{"compound": "LuCoGaO4", "space_group": "Cm, no. 8", "method": "hybrid DFT (HSE06)", "calculated energy gap [eV]": 3.03}
{"compound": "LaIr3Ni2", "space_group": "P6/mmm, no. 191", "method": "N12-SX", "calculated energy gap [eV]": 0.00}
{"compound": "WMnFeGa", "space_group": "P-42m, no. 111", "method": "MACE-MPA-0 (machine-learned potential)", "polycrystalline shear wave velocity [km/s]": 2.626, "Debye temperature from elastic wave velocities [K]": 371.2}
{"compound": "In4GeSb2Te", "space_group": "I-42m, no. 121", "method": "PET-OMAD-S+D3(BJ) (machine-learned potential)", "C44 [GPa]": 23.08, "isotropic Poisson ratio (VRH)": 0.338, "isotropic aggregate VP [km/s]": 3.421, "polycrystalline shear wave velocity [km/s]": 1.693, "Debye temperature from elastic wave velocities [K]": 177.9}
{"compound": "RbKZnSe", "space_group": "F-43m, no. 216", "method": "DFT (r2SCAN)", "remark": "doubtful", "electron effective mass m* [m0]": 0.48}
{"compound": "K2LiTiCl6", "space_group": "P-3m1, no. 164", "method": "optB88-vdW", "magnetic moment [μB per atom]": 0.10}
{"compound": "HfFeIr2Co2Ga2", "space_group": "P-4m2, no. 115", "method": "DFT-PBEsol", "mass density [g/cc]": 13.63, "⟨dNN⟩ [Å]": 2.551, "a [Å]": 4.010, "lattice constant c [Å]": 6.637, "average of the 8 shortest interatomic distances from the Fe site [Å]": 2.522}
{"compound": "Mg3Pd4Al2", "space_group": "P-3m1, no. 164", "method": "vdW-DF-cx", "calculated energy gap [eV]": 0.00}
{"compound": "Ti3Ga4", "space_group": "Immm, no. 71", "system": "+2% uniaxial strain along [100], other dimensions held", "method": "DFT (r2SCAN)", "electronic DOS in a window of about ±0.2 eV centered on the Fermi energy [states/eV per atom]": 0.506, "strain energy Es [meV atom⁻¹]": 2.684, "uniaxial stress σ (positive in tension) [GPa]": 3.212}
{"compound": "Y2Zn17", "space_group": "R-3m", "system": "+2.4% biaxial strain in the (0001) plane", "method": "optB86b-vdW", "power reflection coefficient at 589 nm [%]": 70.51, "refractive index at 589 nm": 3.569, "refractive index at 193 nm": 0.351, "extinction coefficient k at 193 nm": 1.990}
{"compound": "NbVO4", "space_group": "Pmc2_1, no. 26", "method": "DFT-PBEsol", "magnetic moment [μB per atom]": 0.33}
{"compound": "HfFe4Pt", "space_group": "F-43m, no. 216", "system": "spins up-up-down-down", "method": "DFT (r2SCAN)", "magnetic moment [μB per atom]": 0.00}